crystal & symmetry & case & functional & remark & result \\
\hline
diamond-cubic Ge & - & vacancy–P complex (VGe–PGe), net spin 1 μB at charge 0 and 0 μB at charge -1 & HISS + one-dimensional multiphonon theory with HSE06 coupling & the spin is unsure; a lower electronic state was found; from an extrapolated curve; near or past the s-wave limit, so it only shows fast capture; such values missed their lab check badly, and real capture can be far faster & σ$_{p}$(T = 300 K) for direct multiphonon capture of a hole at a defect of charge -1 5.6e-14 cm² \\
gas-phase ion-pair formation e⁻ + AsMe2(OSiMe3) → AsMe2⁺ + OSiMe3⁻ + e⁻ & - & - & B2GP-PLYP-D3(BJ)//ωB97X-D3(BJ) & not checked against measurements & E$_{th}$ (thermochemical, 0 K) 8.70 eV \\
second transition state in the aqueous cleavage of the B-O bond of B(OH)2-OSi(OH)3 (a cluster model of borosilicate glass) by HF2⁻ & - & 4 further explicit waters, etchant at 1 mol/L, associative path; at this point: B-O breaks and H transfer & ωB97M-V/SMD//B3LYP-D4 & - & WBI of the B–O bond to the leaving group 0.28; partial charge on the central B from IAO population analysis 0.99 e; charge of the departing O atom in the intrinsic atomic orbital basis -0.86 e \\
bare W(110) & - & surface W atom (bonded to 10 W, and to C of the adsorbate; level with the adsorbate-free surface's top heavy atom; one of 3 alike) beside the adsorbed product of the step Ru(dmbd)(CO)3 → Ru(dmbd)(CO)2* + CO* (dmbd = 2,3-dimethylbutadiene), coverage 0.88 per nm² & r2SCAN ΔSCF on r2SCAN+rVV10 geometries & its lab check passed, but had no case like this; the product may have lower forms & W 4f7/2 binding energy (referenced to the Fermi level, calibrated to one measured line) 31.17 eV; XPS chemical shift of W 4f7/2 from the substrate component -0.23 eV; W 4f7/2 core-level shift excluding final-state screening, relative to the same line of the substrate -0.19 eV; final-state (screening) contribution to the W 4f7/2 binding energy shift from the substrate line -0.04 eV \\
H abstraction from NH$_{3}$* by Me-amd* yielding NH$_{2}$* and HMe-amd* on the (0001) surface of cobalt & - & HMe-amd: N,N'-dimethylacetamidine, Me-amd: N,N'-dimethylacetamidinate & harmonic transition-state theory on RPBE//rev-vdW-DF2 & - & log10 of the forward rate constant in s⁻¹ at 200 °C, per site at unit coverages -0.3; log10 of the forward rate constant in s⁻¹ at 300 °C, per site at unit coverages 1.7; log10 of the forward rate constant in s⁻¹ at 400 °C, per site at unit coverages 3.1; base-10 logarithm of the per-site reverse rate constant in s⁻¹ at 300 °C and unit coverages 9.2 \\
amorphous In2O3 & - & O atom (bonded to 3 In; 3.35 Å from the defect) at interstitial H (charge +1; as a hydroxyl; nearest metals In at 2.5 Å, In at 2.6 Å, In at 2.6 Å, In at 3.0 Å and In at 3.4 Å) & HSE06 on r2SCAN geometries & such values missed their lab check; a learned potential made the glass & nuclear quadrupole coupling constant C_Q of ¹⁷O 6.32 MHz \\
α-Al$_{2}$O$_{3}$ & - & H–Mg complex (H$_{\mathrm{i}}$–Mg$_{\mathrm{Al}}$), net spin 2 μB at charge +2 and 1 μB at charge +1 & HISS + one-dimensional multiphonon theory with HSE06 coupling & it has rearranged away from the named sites; one charge is never the lowest (negative U); such values missed their lab check badly, and real capture can be far faster & σ$_{p}$(T = 300 K) for direct multiphonon capture of a hole at a defect of charge +1 3.2e-18 cm² \\
prereaction complex for the ligand exchange SiHCl$_{2}$CH$_{3}$(g) + Al(CH$_{3}$)$_{3}$(g) → SiCl$_{2}$(CH$_{3}$)$_{2}$(g) + AlH(CH$_{3}$)$_{2}$(g) & - & singlet & ωB97X-D3(BJ) & - & S − ΣS(free reactants) at 298 K, 1 bar -161.4 J/(mol K); Cl···Al separation in the additional bonding contact between the reactants 2.63 Å; Cl-Al MBO (additional reactant–reactant bond) 0.25; sum of Hirshfeld atomic charges Σq over the fragment from reactant 1 0.21 e \\
the reaction P(CH3)2* → PCH3* + CH3* on Al/Cu-terminated η2-CuAl(001) (axes b < c < a) & - & - & harmonic transition-state theory on r2SCAN+rVV10//rev-vdW-DF2 & the same calculation in rev-vdW-DF2 missed its lab check on barriers & log10 k$_{f}$(200 °C) in s⁻¹ -6.3; log10 k$_{f}$(300 °C) in s⁻¹ -2.9; log10 k$_{f}$(400 °C) in s⁻¹ -0.4; base-10 logarithm of the per-site reverse rate constant in s⁻¹ at 300 °C and unit coverages -5.5 \\
(2×1)-reconstructed Si$_{0.5}$Ge$_{0.5}$(100) surface with each dimer atom terminated by one chlorine atom & - & etch step (*Ge)GeCl3 → *GeCl + GeCl2(g) (GeCl2 leaving; once the site has reacted with 2 HCl), at the Ge that starts bonded to Cl at 2.15, Cl at 2.15, Cl at 2.16 and Ge at 2.49 Å, whose 2.15 Å bond breaks, whose 2.49 Å bond breaks, 1.22 nm² cell & transition-state theory on HSE06-D3(BJ)//r2SCAN+rVV10 & r2SCAN+rVV10 missed its lab check on barriers; includes the strain of a crowded layer; one random arrangement of the alloy & log10(k/s⁻¹) for barrier crossing at 25 °C -4.4; log10(k/s⁻¹) for barrier crossing at 250 °C 3.3; log10(k/s⁻¹) for barrier crossing at 600 °C 7.3 \\
amorphous In-Ga oxide (In:Ga = 1:5) & - & O atom (neighbours Ga at 1.84 Å (which has 4 O), Ga at 1.92 Å (5 O), Ga at 2.01 Å (6 O); 2.8 Å from the defect) at an O vacancy holding one H (charge -1; as H on metal; the missing O was bonded to 3 Ga; nearest metals Ga at 1.9 Å, Ga at 2.1 Å, Ga at 2.2 Å, Ga at 3.2 Å and Ga at 3.3 Å) & LAK ΔSCF on r2SCAN geometries & not checked against measurements; a learned potential made the glass; metals trap two of the electrons, and in HSE06 such forms are almost never as stable as charge +1; without the cell's charged background, about 0.2 eV higher per unit of positive charge & ΔE$_{B}$(O 1s) with respect to the pristine-film O average -0.41 eV \\
rutile GeO2 & P42/mnm & Zn on Ge's site, charge -1, spin 1/2, about D2h symmetry, nucleus: Zn with 6 O at 1.95 to 2.02 Å, part of the defect and with the most spin & DFT-HSE06 & - & ⁶⁷Zn electric quadrupole coupling e²qQ/h -41.2 MHz; η 0.38; Voronoi atomic spin population ρ 0.189 electrons; integrated s spin density inside the atomic PAW sphere -0.017 electrons; integrated p spin density inside the atomic PAW sphere -0.020 electrons; integrated d spin density inside the atomic PAW sphere 0.224 electrons \\
two layers of pseudomorphic Cu on Pt(111) & - & - & DFT-PBEsol & the added element's arrangement is assumed & electron work function 4.5 eV \\
an adatom of N on free-standing monolayer GaSe & - & - & rev-vdW-DF2 & the same atoms are lower as another defect; such values missed their lab check & ε(+1/0) − E$_{v}$ -0.20 eV; E$_{c}$ − ε(+1/0) 2.06 eV; ε(+1/0) − E$_{vac}$ -6.22 eV; ε(0/−1) − E$_{v}$ 1.37 eV; E$_{c}$ − ε(0/−1) 0.50 eV; ε(0/-1) − E$_{vac}$ -4.65 eV \\
rhombohedral LaAlO$_{3}$ & R$\bar{3}$c & N–N complex (NO–NO), charge 0, atom: N with 1 N at 1.67 Å, 2 Al at 1.89 to 2.10 Å and 4 La at 2.50 to 2.99 Å, part of the defect & HSE06 ΔSCF on r2SCAN geometries & such values missed their lab check & ΔE$_{B}$(N 1s) relative to N_O (q = -1) 2.23 eV \\
a-Ga-Zn-O (cation ratio Ga:Zn = 2:1) & - & Ga atom (with a share of the trapped electrons; neighbours O at 1.91, 1.92 and 1.94 Å; nearest metal Ga at 2.51 Å; 1.6 Å from the defect) at an O vacancy (charge 0; the missing O was bonded to 2 Ga and 1 Zn; nearest metals Ga at 1.5 Å, Ga at 1.6 Å, Zn at 3.3 Å, Ga at 3.3 Å and Ga at 3.5 Å) & HSE06 ΔSCF on r2SCAN geometries & not checked against measurements; a learned potential made the glass & ΔE$_{B}$(Ga 2p) with respect to the pristine-film Ga average -0.40 eV \\